{"compound": "FeB-type MnB", "space_group": "Pnma", "measured": "formation enthalpy -75.31 kJ/mol (298 K)", "method": "PBE", "remark": "doubtful: it includes the strain energy of another functional's geometry", "formation energy [eV/atom]": -0.51}
{"compound": "Ga2AlN3", "space_group": "P63mc, hexagonal", "method": "SCAN", "remark": "doubtful: it includes the strain energy of another functional's geometry", "formation energy [eV/atom]": -0.91}
{"compound": "GdIr2Si", "space_group": "Pnma, orthorhombic", "method": "PBE+U", "formation energy [eV/atom]": -0.82}
{"compound": "Sc4GaN5", "space_group": "Immm", "method": "r2SCAN", "formation energy [eV/atom]": -1.76}
{"compound": "Pb2HfNbO6", "space_group": "P4/mmm, tetragonal", "method": "LDA", "remark": "doubtful: it includes the strain energy of another functional's geometry", "formation energy [eV/atom]": -2.67}
{"compound": "WMo3Te8", "space_group": "P-6m2, hexagonal", "method": "LDA", "formation energy [eV/atom]": -0.16}
{"compound": "Ge5Si3C2", "space_group": "Cm", "method": "PET-OMat-S (machine-learned potential)", "formation energy [eV/atom]": 0.34}
{"compound": "CdIn2SiO4", "space_group": "P-3m1, trigonal", "method": "LDA", "remark": "doubtful: it includes the strain energy of another functional's geometry", "formation energy [eV/atom]": -1.37}
{"compound": "W2S3Se", "space_group": "P3m1, trigonal", "method": "PBE+D3(BJ)", "formation energy [eV/atom]": -0.86}
{"compound": "Tm4CoGa6Al6", "space_group": "Im-3m", "method": "PBE", "formation energy [eV/atom]": -0.49}
{"compound": "GeBiSbSe4", "space_group": "R3m, rhombohedral", "method": "LDA", "formation energy [eV/atom]": -0.30}
{"compound": "CdSnPCl", "space_group": "P3m1, trigonal", "method": "r2SCAN", "remark": "doubtful: it includes the strain energy of another functional's geometry", "formation energy [eV/atom]": -0.15}
{"compound": "Ba2TiSnO6", "space_group": "P4/mmm, tetragonal", "method": "r2SCAN", "remark": "doubtful: it includes the strain energy of another functional's geometry", "formation energy [eV/atom]": -2.95}
{"compound": "NbWCr2N2", "space_group": "P4/nmm", "system": "P4/nmm order with 0% unlike pairs", "method": "PBEsol", "remark": "doubtful: it includes the strain energy of another functional's geometry", "formation energy [eV/atom]": -0.59}
{"compound": "TlCrMn2O6", "space_group": "P21/c, monoclinic", "method": "PBE+U", "formation energy [eV/atom]": -1.72}
{"compound": "Al6N5P", "space_group": "Cm, monoclinic", "method": "MACE-MPA-0 (machine-learned potential)", "formation energy [eV/atom]": -1.18}
{"compound": "Rb2ZnCoCl6", "space_group": "P-3m1", "method": "r2SCAN", "formation energy [eV/atom]": -1.60}
{"compound": "CdFeOTe", "space_group": "Cmmm, orthorhombic", "method": "PBEsol", "formation energy [eV/atom]": 0.08}
{"compound": "PbSi4C4Sn", "space_group": "Imm2, orthorhombic", "method": "MACE-MPA-0 (machine-learned potential)", "formation energy [eV/atom]": 0.18}
{"compound": "Ca3ZrCAs2", "space_group": "P-6m2, hexagonal", "method": "PBEsol", "formation energy [eV/atom]": -0.50}
{"compound": "Co4SiGe", "space_group": "P-6m2", "method": "r2SCAN", "formation energy [eV/atom]": -0.04}
{"compound": "RbNa2NiO3", "space_group": "Pmmn", "method": "PBE+U", "formation energy [eV/atom]": -1.35}
{"compound": "alpha-PbO2-type titania", "measured": "TiO2 (phase not stated): formation enthalpy -226 kcal/mol (298 K)", "method": "PBEsol", "formation energy [eV/atom]": -3.15}
{"compound": "tetragonal SRO", "space_group": "I4/mcm, tetragonal", "method": "SevenNet-0 (machine-learned potential)", "formation energy [eV/atom]": -1.80}